{"formula": "pristine RuAl(110)", "case": "Si atom (bonded to 4 I, and to Al of the surface) of intact adsorbed SiI4, coverage 1.00 per nm²", "xc": "RPBE ΔSCF on r2SCAN+rVV10 geometries", "remark": "not checked against measurements; at best metastable, as a reacted form is lower", "core-level Si 2p3/2 binding-energy shift (relative to Si bonded to 4 I in gaseous SiI4, after adding the adsorbate-free surface's work function) [eV]": -3.53}
{"formula": "gaseous NbCl2", "case": "name: niobium dichloride", "xc": "PBE0-D3(BJ)//ωB97X-D3(BJ)", "remark": "not checked against measurements; a ground state's spin is unsure", "adiabatic electron affinity [eV]": 1.08, "anion vertical detachment energy [eV]": 1.13}
{"formula": "gas-phase reaction ZnMe(CH2SiMe3) → ZnMe + CH2SiMe3", "xc": "CCSD(T)//PBE0-D3(BJ)", "remark": "the same calculation in ωB97M-V missed its lab check", "bond dissociation enthalpy at 298 K [kJ/mol]": 327.6}
{"formula": "aqueous cleavage of the Ge-Ge bond of Ge(GeH3)(OH)2-GeH3 (a cluster model of germanium) by F⁻ with NH4⁺", "case": "3 further explicit waters, etchant at 1 mol/L, its parts already together, an alternative to the lowest path found, direct path with no adduct", "xc": "PBE0-D3(BJ)/SMD//B3LYP-D4", "remark": "this method missed its lab check; ωB97M-V's barriers for Ge and SiGe are far above those from measured etch rates", "Gibbs energy barrier at 25 °C (largest rise from the reactants or any minimum reached first) [kJ/mol]": 115.9}